DFT results

| compound | symmetry | case | theory | result |
|---|---|---|---|---|
| cadmium indium selenide CdIn2Se4 | I-42m | - | r²SCAN+rVV10 | volume 28.4 Å³/atom |
| In2GeTe | R-3m | - | r²SCAN+rVV10 | volume 29.6 Å³/atom |
| dysprosium iridium boride DyIr3B2 | P6/mmm | (10-10) slab, slab: large | r²SCAN | adsorption energy of C by r2SCAN 1.46 eV; adsorption energy of O by r2SCAN -1.95 eV; adsorption energy of C less that of O by r2SCAN 3.406 eV |
| zirconium tin oxide ZrSnO4 | Cmmm | (100) slab | band alignment in G0W0 (on r²SCAN's bands) | ionisation energy by G0W0 8.92 eV; electron affinity by G0W0 4.51 eV |
| Na2CN2 | C2/m | (001) surface | r²SCAN | surface energy 0.41 J/m2 |
| BeCu2GeSe4 | I-4 | - | HSE | computed least direct gap 1.45 eV; computed band gap with spin-orbit coupling 1.31 eV |
| WSe7F48 | R-3 | (10-11) slab | r²SCAN+rVV10 | surface energy 0.11 J/m2 |
| mercury zinc selenide Hg2ZnSe3 | Cc | H(i) defect | the study of a defect (r²SCAN+rVV10, against HSE06's band edges) | defect's formation energy in mid-gap, under the growth that favours it 0.95 eV |
| LaAsO4 | I41/a | - | r²SCAN | shear modulus 52 GPa; Young's modulus 138 GPa |
| niobium telluride Nb3Te4 | P63/m | - | r²SCAN+rVV10 | elongation of the equilibrium shape 1.29; flatness of the equilibrium shape 1; share of the equilibrium shape on its main form of face 45 %; mean surface energy of the equilibrium shape 0.723 J/m²; formation energy of a 5 nm particle -0.411 eV per atom; sphericity of the equilibrium shape 0.94 |
| bismuth tantalum oxide BiTaO4 | P-1 | (001) slab | r²SCAN+rVV10 | surface energy 0.95 J/m2 |
| Ca3Au2Bi2 | Cmmm | (061) surface | r²SCAN | surface energy 0.60 J/m2 |